Simulation summary

With r2SCAN+rVV10, we obtain for PbPdH2F8 [C2/m, monoclinic] a formation energy of -1.8 eV/atom.
With r²SCAN, we obtain for Ti4Ni3 [R-3, rhombohedral] a formation energy of -0.3 eV/atom.
With r²SCAN, we obtain for YCo4Ge6 [I-42m, tetragonal] a formation energy of -0.3 eV/atom.
Calculations on LiAgPuCl6 [P-31c, trigonal] with r2SCAN+U yield a formation energy of -1.7 eV/atom.